{"compound": "α-cristobalite SiO2(101) with 4.9 single silanols per nm²", "system": "surface O atom (bonded to Si, and to Hf of the adsorbate; 0.3 Å below the adsorbate-free surface's top heavy atom) beside the adsorbed product of the step O-Hf(NEt2)3* + H2O → O-Hf(NEt2)2(OH)* + HNEt2 (earlier: Hf(NEt2)4 binds at O-H and loses NEt2 as HNEt2), coverage 0.61 per nm²", "method": "PBEsol ΔSCF on r2SCAN+rVV10 geometries", "remark": "its lab check passed, but had no case like this; the product may have lower forms", "EB(O 1s) (adsorbate-free surface E_vac = 0, calibrated to one experimental line) [eV]": 536.42, "EB(O 1s) − EB(substrate O 1s) [eV]": -1.53}
{"compound": "amorphous Al2O3 bearing 7.2 fluorine atoms per square nanometer", "system": "surface O atom (bonded to 3 Al; 3.7 Å below the adsorbate-free surface's top heavy atom) beside intact adsorbed AlEt3, coverage 0.90 per nm²", "method": "HSE06 ΔSCF on r2SCAN+rVV10 geometries", "remark": "its lab check passed, but had no case like this; one small patch, and a learned potential made the glass; the surface is metastable, as it has a lower form; partly dissociated, with a bond stretched by over 18%; a bond of the surface opens", "EB(O 1s) (adsorbate-free surface E_vac = 0, calibrated to one experimental line) [eV]": 537.45, "EB(O 1s) − EB(substrate O 1s) [eV]": -0.27}
{"compound": "hydroxylated (-111) surface of monoclinic HfO2 with 2.3 terminal and 2.3 bridging OH groups per nm²", "system": "surface O atom (bonded to Hf, and to Mo of the adsorbate; 0.7 Å above the adsorbate-free surface's top heavy atom) beside the adsorbed product of the step O-MoF5* + H2O → O-MoF4(OH)* + HF (earlier: MoF6 binds at O-H and loses F as HF), coverage 0.76 per nm²", "method": "r2SCAN ΔSCF on r2SCAN+rVV10 geometries", "remark": "its lab check passed, but had no case like this; the product may have lower forms; less sure, as electrons probably drifted into a level that the hole pulls down", "EB(O 1s) (adsorbate-free surface E_vac = 0, calibrated to one experimental line) [eV]": 537.03, "EB(O 1s) − EB(substrate O 1s) [eV]": 1.82, "screening component of the substrate-referenced oxygen 1s binding-energy shift [eV]": -0.23}